Li₂PtGa in F4̄3m, No. 216
functional: PBE
remark: doubtful: it includes the strain energy of another functional's geometry
ΔHf: -0.6 eV/atom

1T-FeCl2 in P-3m1, sheet, 1 layer
functional: LDA (VWN)
DOS near EF (about ±0.2 eV): 0.829 states/eV per atom
spin polarization around the Fermi energy: -100 %
maximum site-projected spin moment: 3.493 Bohr magnetons

VRuO₄(010) surface in Cmmm, No. 65, 13.3 Å film
functional: PBE
surface energy σ: 0.5 J m⁻²

TiNbRu₄Al₂ in P4/mmm, No. 123, neutral Nb vacancy defect, 32-atom cell, from the pure elements
functional: PBEsol
E_f: 4.8 eV

LiTbPb in F4̄3m, No. 216
functional: PBEsol
maximum site-projected spin moment: 5.687 Bohr magnetons

MgCdZn2S4 in R3m, In substituting for Zn (site 1 of 2), 1 in 8
functional: PBEsol
remark: doubtful
substitution energy E_sub: 1.4 eV

beta-silicon nitride, Al at the Si position, 1 in 12
functional: PW91
remark: doubtful: it includes the strain energy of another functional's geometry
substitution energy E_sub: 1.2 eV

ordered SrNiSi₀.₅Ge₀.₅ in Pmm2, No. 25, neutral Ni vacancy defect (next to 1 Ge and 2 Si), 24-atom cell
functional: r2SCAN
DOS near EF (about ±0.4 eV): 0.744 states/eV per atom

TaSi₃C₂Ge₂(112̄0) surface in P3m1, No. 156, 5.1 Å film
functional: r2SCAN
remark: doubtful
DOS near EF (about ±0.2 eV): 0.273 states/eV per atom

ordered PbS₀.₄Se₀.₆(100) surface in I4/mmm, No. 139, 4.3 Å film
functional: PBEsol
surface energy σ: 0.3 J m⁻²

Ga₂BAsSb₂(100) surface in Imm2, No. 44, 7.9 Å film
functional: PBE+D3(BJ)
remark: doubtful: the gap is so narrow that the bands may be crossed or inverted
calculated band gap: 0.1 eV

Mo2Se2STe, sheet
functional: LAK
remark: doubtful: it includes the strain energy of another functional's geometry
ΔHf: -0.6 eV/atom

HfMoFe₂Sb₂(112̄0) surface in R3m, No. 160, 4.2 Å film
functional: PBEsol
remark: doubtful
calculated band gap: 0.0 eV

SrCaN(110) surface in P2/m, No. 10, 12.6 Å film
functional: AM05
vacuum work function: 0.7 eV

beta-InSe in P63/mmc, sheet, 2 layers
functional: revTPSS
E_vac − E_VBM: 5.8 eV

Al2NP in R3m
functional: MACE-MPA-0+D3(BJ) (machine-learned potential)
ΔHf: -0.8 eV/atom

ordered Si₁.₅Ge₀.₅C in P2₁, No. 4, B at the C position (site 1 of 2), 1 in 8
functional: PBEsol
calculated electronic gap between occupied and empty levels: 0.000 eV

Sn2Pb6Se5TeS2 in Pm
functional: PBEsol
ΔHf: -0.5 eV/atom

CuAu-type NiPt(110) surface, 3.8 Å film
functional: LDA (VWN)
remark: doubtful: it includes the strain energy of another functional's geometry
surface energy σ: 2.6 J m⁻²

GaAl₂P₂As(010) surface in Imm2, No. 44, 5.9 Å film
functional: HSE06@PBE
E_vac − E_VBM: 5.9 eV

silicon dioxide(010) surface in Cc, No. 9, 8.7 Å film
functional: PET-MAD-S 1.6 (machine-learned potential)
surface energy σ: 1.9 J m⁻²
experiment: SiO2 (amorphous): mean surface energy 0.26 J/m² (siloxane (Si-O-Si) surface)

Zr2GaBi in Amm2, (010) surface, 3.9 Å film
functional: PBE
DOS near EF (about ±0.2 eV): 1.295 states/eV per atom

TaW(010) surface in P2/m, No. 10, 15.9 Å film
functional: EAM (force field)
surface energy σ: 2.3 J m⁻²

ordered Hf₀.₂₅Zr₀.₅Ti₀.₂₅O₂ in I4̄, No. 82
functional: WC
calculated largest Eg near the Fermi energy: 3.358 eV
calculated electronic gap between occupied and empty levels: 3.358 eV